Simulation summary

formula; space group; system; measured; method; remark; calculated direct band gap [eV]
CdIn2GeO6; R-3, No. 148; -; -; HSE06; -; 2.651
MgPb3Sn2Te6; C2/m, No. 12; at 8 GPa; -; r²SCAN; -; 0.548
zircon-type YVO4; -; -; optical gap = 4.0 eV (approximate absorption edge); LDA; -; 2.820
CuTl3P2Te2; P-4m2, No. 115; -; -; HSE06; doubtful: the run may have ended in a false, metastable or unconverged electronic or spin state; 0.180